* gaseous Zn(OH): ωB97M-V//PBE0-D3(BJ) ground-state spin multiplicity 2
* gaseous BClBr⁻, anion of: bromochloroboron: ωB97M-V//ωB97X-D3(BJ) ground-state spin multiplicity 1
* gaseous ReI3⁺, cation of: rhenium triiodide: ωB97M-V//ωB97X-D3(BJ) ground-state spin multiplicity 4
* gaseous LuCl, name: lutetium monochloride: ωB97M-V//ωB97X-D3(BJ) ground-state spin multiplicity 1
* gaseous WI3⁺, cation of: tungsten triiodide: ωB97M-V//ωB97X-D3(BJ) (remark: a ground state's spin is unsure) ground-state spin multiplicity 3
* gaseous MnOBr2⁻, anion of: dibromooxomanganese: ωB97M-V//ωB97X-D3(BJ) (remark: spin-contaminated) ground-state spin multiplicity 5
* gaseous SnEt3⁺, cation of: triethyltin: ωB97M-V//ωB97X-D3(BJ) ground-state spin multiplicity 1
* gaseous PtCl4: ωB97M-V//PBE0-D3(BJ) ground-state spin multiplicity 3
* gaseous Mo(acac)2⁻, rearranged, anion of: bis(acetylacetonato)molybdenum: ωB97M-V//ωB97X-D3(BJ) (remark: a ground state's spin is unsure) ground-state spin multiplicity 4
* gaseous RuF2(NH2)⁻, anion of: amidodifluororuthenium: ωB97M-V//ωB97X-D3(BJ) ground-state spin multiplicity 3
* gaseous RuHF2⁻, anion of: difluorohydridoruthenium: ωB97M-V//ωB97X-D3(BJ) ground-state spin multiplicity 3
* gaseous Sn(thd)2, thd: 2,2,6,6-tetramethyl-3,5-heptanedionato: ωB97M-V//PBE0-D3(BJ) ground-state spin multiplicity 1
* gaseous ZrCl2(NEtMe)⁻, anion of: dichloro(ethylmethylamido)zirconium: ωB97M-V//ωB97X-D3(BJ) ground-state spin multiplicity 1
* gaseous In(allyl): ωB97M-V//PBE0-D3(BJ) ground-state spin multiplicity 1
* gaseous [CuCl]2: ωB97M-V//PBE0-D3(BJ) ground-state spin multiplicity 1
* gaseous Au(PMe3)⁺, cation of: (trimethylphosphine)gold: ωB97M-V//ωB97X-D3(BJ) ground-state spin multiplicity 1